DFT results

formula; space group; case; theory; remark; result
Ti5TaN6; C2/m; (131) slab; r²SCAN; on (131), with the saddle 0.37 eV below the gas; dissociative adsorption barrier of gas-phase H2O (r2SCAN) 0.00 eV
NiFe2Se4; C2/m; (20-1) slab; r²SCAN; on (20−1), O next to Fe, H to Se; "dissociative adsorption barrier of gas-phase H2O (r2SCAN) 1.19 eV; kinetic barrier to dissociation of surface-bound H2O with the r2SCAN meta-GGA 1.51 eV; r2SCAN transition-state energy for H2O dissociation 1.19 eV; DFT-r2SCAN energy of side-by-side H2O dissociation products 0.94 eV"
211 MAX phase Ta2AlC; -; (0001) slab; r²SCAN; on the Al side of (0001), with the saddle 0.54 eV below the gas; dissociative adsorption barrier of gas-phase H2O (r2SCAN) 0.00 eV
YCoSn; Pnma; (101) surface; r²SCAN; on (101), with the saddle 0.72 eV below the gas; dissociative adsorption barrier of gas-phase H2O (r2SCAN) 0.00 eV
CrGa4; Im-3m; (110) slab; r²SCAN; on (110), next to Cr; "dissociative adsorption barrier of gas-phase H2O (r2SCAN) 0.06 eV; kinetic barrier to dissociation of surface-bound H2O with the r2SCAN meta-GGA 0.65 eV; r2SCAN transition-state energy for H2O dissociation 0.065 eV"
GdNiSi2; Cmcm; (131) surface; r²SCAN; on (131), with the saddle 0.42 eV below the gas; dissociative adsorption barrier of gas-phase H2O (r2SCAN) 0.00 eV
Nb5Si3B; P63/mcm; (10-10) surface; r²SCAN; on (10−10), with the saddle 0.43 eV below the gas; dissociative adsorption barrier of gas-phase H2O (r2SCAN) 0.00 eV
Hf5CuPb3; P63/mcm; (10-10) surface; r²SCAN; on (10−10), with the saddle 0.41 eV below the gas; dissociative adsorption barrier of gas-phase H2O (r2SCAN) 0.00 eV
Ta2Nb2C3; C2/m; (31-1) slab; r²SCAN; on (31−1), with the saddle 0.16 eV below the gas; dissociative adsorption barrier of gas-phase H2O (r2SCAN) 0.00 eV